Calculated properties

According to rev-vdW-DF2//r2SCAN+rVV10, Hf(NEtMe)4 adsorbed on hydroxylated rutile SnO2(110), with 4.7 terminal OH and 4.7 bridging OH per nm² (coverage 0.58 per nm², reacted: HfC12H33N4 (with H from the surface, on O)) (remark: not checked against measurements; depends on the slab's thickness; other products may be lower) has a reactive adsorption energy from the gas (negative if exothermic) of -1.93 eV.
At the r2SCAN+rVV10 level, N2O adsorbed on bare Al(111) (coverage 0.91 per nm², reacted: split into N2 (unbound) and O (on Al), 1 N-O bond opened) (remark: this method missed its lab check; other products may be lower) shows a reactive adsorption energy from the gas (negative if exothermic) of -5.15 eV.
According to HSE06-D3//r2SCAN+rVV10, SiH2Cl2 adsorbate on the (110) face of fluorinated rutile GeO2, 5.6 terminal F/nm² and 5.6 bridging F/nm² (coverage 0.93 per nm², reacted: split into SiHFCl2 (with F from the surface, unbound) and H (on Ge), 1 Si-H bond opened) (remark: not checked against measurements; depends on the slab's thickness; other products may be lower) has a reactive adsorption energy from the gas (negative if exothermic) of -1.32 eV.
According to rev-vdW-DF2//r2SCAN+rVV10, PH3 on bare (11-20)-oriented 4H-SiC (coverage 0.93 per nm², reacted: split into PH2 (on C) and H (on Si), 1 P-H bond opened) (remark: the same calculation in r2SCAN+rVV10 missed its lab check; other products may be lower) has a reactive adsorption energy from the gas (negative if exothermic) of -2.52 eV.
At the r2SCAN+rVV10 level, SiHCl3 on amorphous Al2O3 (7.2 F per nm²) (coverage 0.90 per nm², reacted: split into SiHCl2 (on O) and Cl (on Al), 1 Si-Cl bond opened) (remark: not checked against measurements; one small patch, and a learned potential made the glass; the surface is metastable, as it has a lower form; other products may be lower) shows a reactive adsorption energy from the gas (negative if exothermic) of -1.33 eV.
According to RPBE-D3//r2SCAN+rVV10, atomic N adsorbed on GaN(0001), with H on three in four of the top Ga atoms (coverage 0.95 per nm², reacted: NH2 (with H2 from the surface, on Ga)) (remark: not checked against measurements; the slab has an unscreened polarization field; other products may be lower) has a reactive adsorption energy from the gas (negative if exothermic) of -4.95 eV.
According to r2SCAN+rVV10, MoOCl4 on the bare CoSi2(111) surface, terminated by a complete Si-Co-Si trilayer (coverage 0.91 per nm², reacted: split into MoOCl2 (on Co and Si), Cl (on Si) and Cl (on Co and Si), 2 Mo-Cl bonds opened) (remark: not checked against measurements; other products may be lower) has a reactive adsorption energy from the gas (negative if exothermic) of -4.41 eV.
At the RPBE-D3//r2SCAN+rVV10 level, Hf(NMe2)4 adsorbed on fluorinated anatase TiO2(001), with 4.7 terminal F per nm² (coverage 0.78 per nm², reacted: split into HfC6H18N3 (on F, O and Ti) and C2H6N (on Ti), 1 Hf-N bond opened) (remark: not checked against measurements; the real surface's reconstruction is left out; other products may be lower) shows a reactive adsorption energy from the gas (negative if exothermic) of -2.18 eV.
According to HSE06-D3//r2SCAN+rVV10, MoF6 on Si0.5Ge0.5(100) with mixed Si–Ge dimers, OH on the Si end and H on the Ge end, on alternate sides of the row (coverage 0.82 per nm², reacted: split into MoF5 (on Ge) and F (on Si), 1 Mo-F bond opened) (remark: not checked against measurements; one random arrangement of the alloy; other products may be lower) has a reactive adsorption energy from the gas (negative if exothermic) of -1.41 eV.
At the ωB97M-V//r2SCAN+rVV10 level, CO adsorbed on α-cristobalite SiO2(101) with 4.9 OCH3 per nm² (coverage 0.61 per nm², reacted: C2H3O (with CH3 from the surface, on O)) (remark: not checked against measurements; other products may be lower) shows a reactive adsorption energy from the gas (negative if exothermic) of -1.20 eV.
According to r2SCAN+rVV10, adsorbed NF3 on a bare monoclinic HfO2 (001) surface (coverage 0.95 per nm², reacted: split into N (on O) and 3 × F (on Hf), 3 F-N bonds opened) (remark: not checked against measurements; the surface is metastable, as it has a lower form; other products may be lower) has a reactive adsorption energy from the gas (negative if exothermic) of -8.55 eV.
At the rev-vdW-DF2//r2SCAN+rVV10 level, CO2 on NH2/H-terminated Si(100)-(2×1), one of each per dimer, with the NH2 groups all on one side of the dimer row (coverage 0.85 per nm², reacted: 1 of its O on 1 Si, its C on 1 Si, inserted into a surface bond, and in the surface 1 Si-Si bond opened) (remark: not checked against measurements; other products may be lower) shows a reactive adsorption energy from the gas (negative if exothermic) of -0.65 eV.